Calculated properties

Task: estimate the r2SCAN meta-GGA result for MgCd3HgO5 [Cm] (remark: doubtful: the cell and its end members may not have kept one structure).
Answer: energy of mixing from MgCd4O5 and MgHg4O5 in the I4/m structure 7.747 meV/atom